Formula  Case  Method  W–O distance to the leaving group [angstrom]
first reaction intermediate formed when H2SO4 breaks the W-O bond of WO2(OH)-OWO2OH (a model cluster for WO3) in water  3 further explicit waters, etchant at 1 mol/L, its parts already together, a path on which the metal first binds the new group; at this point: with the bond whole and a new group other than water on the metal  B3LYP-D4/C-PCM  1.926